First-principles data

Cd$_2$Ge$_2$AsP$_3$ (No. 5) | r2SCAN | LTC in the direction of easiest heat flow at 300 K from the phonon Boltzmann equation at the r2SCAN level: 11.22 W/(m K)
Ca$_2$In$_2$Te$_5$ (No. 164) | r²SCAN+rVV10 | LTC in the direction of easiest heat flow at 300 K from the phonon Boltzmann equation at the r2SCAN level: 4.14 W/(m K)
MgCdSn$_2$P$_4$ (No. 82) | r2SCAN | LTC in the direction of easiest heat flow at 300 K from the phonon Boltzmann equation at the r2SCAN level: 15.65 W/(m K)
LiNbO3-type ZnSnO$_3$ | r2SCAN | LTC in the direction of easiest heat flow at 300 K from the phonon Boltzmann equation at the r2SCAN level: 8.80 W/(m K)